* chalcopyrite CdSiP2: r2SCAN, Reuss's bound at 300 K bulk modulus B_0 81 GPa; vs experiment: bulk modulus = 97 GPa (chalcopyrite)
* cubic SrF2 [Fm-3m, No. 225]: MS2 bulk modulus B_0 75 GPa; vs experiment: bulk modulus = 71.3 GPa